{"compound": "Rb4O(CN2)", "space_group": "C2/m", "method": "r²SCAN+rVV10", "V/N [Å³/atom]": 24.9}